{"compound": "amorphous Sc2O3", "system": "reaction Sc-O + HF → Sc-F + H-O of one molecule with one Sc-O bond, at one 2.03 Å bond picked as typical, with the attacked Sc bonded to 6 O, and the leaving O to 4 Sc at angles of 92°, 98° and 119° to the bond", "method": "rev-vdW-DF2 on r²SCAN+rVV10 geometries", "remark": "the same calculation in r2SCAN+rVV10 missed its lab check on reaction energies; a learned potential made the glass; other bonds change too; the search is unsure in glasses with a metal; the molecule falls apart with no barrier; the attacked bond doesn't fully break; includes a lasting rearrangement of the glass", "ΔE_rxn (vs. free molecule + empty glass, negative = favourable) [eV]": 0.06}
{"compound": "short-circuited bottom SrRuO3(001) (SrO-terminated) / tetragonal P4mm BaTiO3(001) / top Al(001) capacitor", "system": "17 cation planes thick, ending in TiO2, cubic perovskite SrRuO3 and fcc Al strained to fit the film, abrupt single-domain model, polarized away from the top interface, at the interface that the polarization points toward", "method": "r²SCAN+rVV10", "remark": "not checked against measurements; an electrode reconstructed", "area-normalised count of contacts from film titanium to electrode oxygen [per nm²]": 6.4, "shortest Ti(film)–O(electrode) distance [angstrom]": 1.80, "average Ti–O contact length (Ti in the film, O in the electrode) [angstrom]": 1.80, "area-normalised count of contacts from film oxygen to electrode strontium [per nm²]": 25.4, "shortest O(film)–Sr(electrode) distance [angstrom]": 2.86, "average O–Sr contact length (O in the film, Sr in the electrode) [angstrom]": 2.86}
{"compound": "monoclinic ZrO2", "space_group": "P21/c", "system": "Al on Zr's site next to Ga on Zr's site, charge -1, spin 1/2, about C1 symmetry, nucleus: Zr with 7 O at 2.03 to 2.29 Å, 2.23 Å from the atom with the most spin", "method": "PBEsol on HSE06 geometries", "remark": "this charge is never the stable one; the isotropic part lacks core polarization", "⁹¹Zr anisotropic hyperfine coupling constant b (A∥ = a + 2b) [MHz]": -0.58}
{"compound": "reaction Cu(hfac)2(g) + 2 AlH3(N(CH3)3)(g) → Cu(s) + 2 AlH2(hfac)(g) + 2 N(CH3)3(g) + H2(g)", "system": "hfac: hexafluoroacetylacetonate", "method": "ωB97M(2) with measured sublimation enthalpies", "remark": "the same calculation in ωB97M-V missed its lab check", "ΔHr at 298 K [eV]": -2.75}
{"compound": "the reaction NiCp(NO)* → Ni(NO)* + (Cp)* on Ni/Si-terminated NiSi(111) precovered with 5.2 CH3 per nm²", "system": "1.16 nm² cell", "method": "harmonic transition-state theory on rev-vdW-DF2", "remark": "this method missed its lab check on clean surfaces' barriers; the layer rearranges into a higher form than its reference, and a lower one may exist; an adsorbed state may be short-lived; a lower path may have been missed; may be too fast, as any rise to the separated fragments isn't counted", "log10 of the rate constant of the forward reaction in s⁻¹ at 200 °C": -4.9, "log10 of the rate constant of the forward reaction in s⁻¹ at 300 °C": -1.5, "log10 of the rate constant of the forward reaction in s⁻¹ at 400 °C": 0.8}
{"compound": "non-crystalline In–Ga–Zn oxide with [In]:[Ga]:[Zn] = 3:1:1", "system": "O atom (bonded to 3 In and 1 Zn; 3.64 Å from the defect) at an O vacancy with one H 2.1 Å away (charge -1; as H on metal; the missing O was bonded to 1 In and 3 Zn; the metals nearest to the vacant site are Zn at 1.6 Å, Zn at 1.9 Å, In at 2.0 Å, Zn at 2.7 Å and Zn at 3.3 Å)", "method": "LAK on r²SCAN geometries", "remark": "such values missed their lab check; a learned potential made the glass; it may ionize in a larger cell; metals trap two of the electrons, and in HSE06 such forms are almost never as stable as charge +1", "¹⁷O C_Q [MHz]": 2.16}
{"compound": "Ge-Ge bond cleavage in Ge(GeH3)(OH)2-GeH3 (a cluster model of germanium) by HF2⁻ in aqueous solution", "system": "no extra explicit waters, [etchant] = 1 mol/L, by an associative mechanism", "method": "ωB97M-V/SMD//B3LYP-D4", "remark": "this method missed its lab check; the vibrations don't confirm a saddle; with so few waters the separated reactants lie too high, so the etchant seems too reactive", "Gibbs free energy of TS2 (Ge–Ge bond cleavage) relative to the separated reactants at 25 °C [kJ mol⁻¹]": 96.2}
{"compound": "SiF4 adsorbed on CsCl-type RuSi(110), Ru/Si termination, Cl precoverage 3.1 nm⁻²", "system": "simulation cell of 0.97 nm² in the surface plane", "method": "optB88-vdW//rev-vdW-DF2", "remark": "the same calculation in rev-vdW-DF2 missed its lab check on clean surfaces", "adsorbate binding energy (negative = attractive) [eV]": -0.35, "shift in adsorption energy vs. the clean surface (positive if weaker) [eV]": -0.07}
{"compound": "2×1-reconstructed Si(001) surface with its top layer of Ge, otherwise clean", "system": "reaction SnH2* → SnH* + H* (decomposition of an adsorbed fragment; the group's H moves to a surface Ge atom that is two bonds from its site) bridging the two atoms of one dimer (Ge and Ge), periodic cell with a 2.36 nm² cross section", "method": "r²SCAN+rVV10", "zero-point-energy contribution to the activation barrier [eV]": -0.06, "zero-point correction to the reaction energy [eV]": 0.01}
{"compound": "silicon dangling bond backed by two Si and one Ge near the interface of HfO2/SiO2 on Si0.75Ge0.25(001) biaxially strained to Si", "system": "0.4 Å into the Si0.75Ge0.25 from interface 1, the upper (001) face of Si0.75Ge0.25 against SiO2, total charge 0, reaction: Si• + H2 → Si-H + H", "method": "HSE06", "remark": "one path at one site in one model; this method missed its lab check", "reaction energy referenced to isolated reactants, with the products fully separated [eV]": 1.07}
{"compound": "monoclinic InGaZnO4 (IGZO)", "space_group": "P2/m", "system": "V_{In}-Si_{Ga} complex, ordered-cation cell, In site, coordination number 6 (O), d_avg = 2.19 Å, M = 2 μB (q = +2), M = 1 μB (q = +1)", "method": "HSE06", "remark": "the same atoms are lower as another defect; such energies were too low in their lab check", "vertical luminescence energy for conduction-band electron capture, initial defect charge +2 [eV]": 1.27, "vertical photoionization energy for hole emission from charge state +2 [eV]": 1.75}
{"compound": "bare Ir(111)", "system": "band of the rock of CH3 bonded to Si (mixed with the antisymmetric Si-C stretch of CH3 bonded to Si; the 2nd highest in wavenumber of 3 such; 2 modes per cell) at the reacting site before the step SiMe3* → SiMe2* + Me* (earlier: SiMe3(NMe2) dissociates at its bond to NMe2), 1.0 nm² cell", "method": "r²SCAN+rVV10", "remark": "such values missed their lab check in r2SCAN+rVV10", "intensity-weighted average harmonic wavenumber [cm⁻¹]": 724}
{"compound": "F-43m InSb host with beryllium incorporated at 3.12% of the indium lattice positions (4.5×10²⁰ cm⁻³)", "system": "periodically arranged neutral impurities, cell dimensions from r2SCAN+rVV10 for the undoped crystal, no spin-orbit interaction", "method": "LAK on r²SCAN geometries", "remark": "the same calculation in HSE06 missed its lab check", "calculated band-gap change ΔEg for jellium hole doping of the pure host to the same carrier concentration [eV]": -0.002, "absorption-edge upshift ΔE (undoped host + jellium, same hole concentration p) [eV]": 0.397, "conductivity effective mass of the undoped host with an equal hole concentration in jellium [m_0]": 0.381, "unscreened plasma frequency ħω_p (undoped host, same hole density, compensating jellium) [eV]": 1.28}
{"compound": "amorphous In-Zn oxide (In:Zn = 2:1)", "system": "O atom (bonded to 4 In and 1 Zn; to 4 In without the defect; 3.98 Å from the defect) at interstitial H (charge -1; as a hydroxyl; nearest metals Zn at 2.5 Å, Zn at 2.7 Å, In at 2.7 Å, In at 3.0 Å and In at 3.0 Å)", "method": "r2SCAN", "remark": "such values missed their lab check; a learned potential made the glass; the structure isn't a minimum in HSE06; it may ionize in a larger cell; metals trap two of the electrons, and in HSE06 such forms are almost never as stable as charge +1; includes a lasting rearrangement of the glass", "¹⁷O C_Q [MHz]": 1.58, "asymmetry parameter η of the electric field gradient tensor": 0.51}
{"compound": "tetragonal Ta (tantalum metal)", "space_group": "P42/mnm", "system": "bound vacancy–hydrogen pair, preferred of the inequivalent Ta sites, H surrounded by 4 Ta, including vacancy formation, chemical potential of H from H2 gas", "method": "RPBE on rescaled r²SCAN geometries", "remark": "not checked against measurements", "E_sol (no ZPE) [eV]": 2.33, "zero-point-corrected dissolution energy (zero-point term from r²SCAN) [eV]": 2.37}
{"compound": "bare Ni(111)", "system": "ordered monolayer of the thiol C12H23F3S (R-SH → RS* + ½ H2, R = 12,12,12-trifluorododecyl), 3.85 molecules per nm², 1 per cell", "method": "rev-vdW-DF2", "remark": "this kind of calculation missed its lab check; such tilts were far too large", "inclination of the molecular tails to the surface normal [degrees]": 51}
{"compound": "AlN (aluminum nitride)", "system": "Ni_{i}, net charge +1, 1 unpaired e⁻, 1E20 defects/cc, free-carrier scattering omitted", "method": "HSE06 (partly with r²SCAN force constants) + T-matrix and Boltzmann transport", "remark": "the same calculation in r2SCAN missed its lab check on dopants that give free carriers; the defect's scattering is probably a little low; leaves out scattering by the defect's spin or reorientation", "average phonon-defect scattering rate at 2 THz [ns⁻¹]": 4.5, "average phonon-defect scattering rate at 3 THz [ns⁻¹]": 63, "average phonon-defect scattering rate at 4 THz [ns⁻¹]": 250, "average phonon-defect scattering rate at 6 THz [ns⁻¹]": 120, "average phonon-defect scattering rate at 8 THz [ns⁻¹]": 120, "average phonon-defect scattering rate at 12 THz [ns⁻¹]": 98}
{"compound": "dissociation of adsorbed TaI5 into TaI4* and I* on Al-terminated Al3Ta(110) bearing 7.2 CH3 per nm²", "system": "simulation cell of 1.4 nm² in the surface plane", "method": "optB88-vdW//rev-vdW-DF2", "remark": "the same calculation in rev-vdW-DF2 missed its lab check on clean surfaces' barriers; the layer has a lower arrangement that the search missed; the layer rearranges into a higher form than its reference, and a lower one may exist; only an estimate, as no saddle converged", "forward activation barrier from the adsorbed reactant [eV]": 0.28}
{"compound": "α-cristobalite SiO2(101) with 4.9 single silanols per nm²", "system": "etch step (*O)3SiCl + HCl(g) + H2O(g) → (*O)2SiCl2 + *OH + H2O(g) (HCl breaking the Si-O back bond, with H2O as the proton's relay), 1.63 nm² cell", "method": "HSE06-D3(BJ)//r²SCAN+rVV10 with a ωB97M-V cluster correction", "remark": "not checked against measurements", "energy of the separated products relative to the separated reactants [eV]": 0.93, "final-state energy relative to the separated reactants (products still adsorbed) [eV]": 0.60}
{"compound": "ZrN", "space_group": "Fm-3m", "system": "in shear on (111) along [-1-12], other stresses relaxed", "method": "r2SCAN", "remark": "past the first instability in r2SCAN", "normal strain εn across the shear plane at γ = 21% [%]": 4.4, "normal strain εn across the shear plane at γ = 22.8% [%]": 5.2, "normal strain εn across the shear plane at γ = 24.5% [%]": 5.9, "normal strain εn across the shear plane at γ = 26.2% [%]": 6.7, "normal strain εn across the shear plane at γ = 28% [%]": 7.4}
{"compound": "Al-site Co at the commensurate Al3Sc(111)/TaN(0001) heterointerface, with TaN in the WC structure type and Ta-terminated", "system": "1 solute per 0.87 nm², 1:4 surface unit cell match, twist angle 0°, TaN strain -1.6% and -1.6%", "method": "RPBE", "remark": "not checked against measurements; an idealized interface, with no sites tried inside the TaN", "solute binding energy at the most stable site relative to a substitutional site in bulk Al3Sc, negative if bound [eV]": 0.44}
{"compound": "rock-salt MgO with 1 B for Mg and 1 Li for Mg in 16 formula units", "system": "lowest arrangement found, stress-free, space group Cm, pseudocubic axes a ≤ b ≤ c", "method": "PBEsol on r²SCAN+rVV10 geometries", "remark": "this method missed its lab check", "aa component of the electronic dielectric tensor": 3.15, "clamped-ion permittivity along the b axis": 3.15, "high-frequency relative permittivity parallel to the c axis": 3.16}
{"compound": "hexagonal lanthana", "system": "Cu_{La}, charge -1, spin 1/2, about Cs symmetry, nucleus: La with 7 O at 2.36 to 2.82 Å, 4.03 Å from the atom with the most spin, mean of 2 alike", "method": "HSE06", "Voronoi spin population of the atom [electrons]": 0.003, "local p-channel spin population (PAW-sphere projection) [electrons]": 0.001, "d-projected spin magnetization within the atom's PAW sphere [electrons]": 0.001, "Nf↑ − Nf↓ in the atom's PAW sphere [electrons]": 0.001}
{"compound": "tetragonal IrO2 (iridium dioxide)", "space_group": "P42/mnm", "system": "helium diffusing interstitially, along [001], the fastest diffusion direction", "method": "r²SCAN + harmonic transition-state theory", "remark": "not checked against measurements; rough, as the barrier is comparable to kT", "log10 of the diffusion coefficient in m²/s at 100 °C": -7.8, "log10 of the diffusion coefficient in m²/s at 400 °C": -7.4, "log10 of the diffusion coefficient in m²/s at 800 °C": -7.2, "diffusion activation energy Q (from the slope of the Arrhenius plot at 400 °C) [eV]": 0.07, "common logarithm of the diffusion frequency factor D₀ in m²/s at 400 °C": -6.9}